An In atom (neighbours O at 2.04, 2.07, 2.12, 2.20 and 2.33 Å; nearest metal Zn at 3.24 Å) in amorphous InGaZnO4 (defect-free, quenched sample 6) was studied in r2SCAN ΔSCF (remark: not checked against measurements; a learned potential made the glass), where its In 3d core-level binding energy shift relative to the In average in the defect-free film equals -0.30 eV.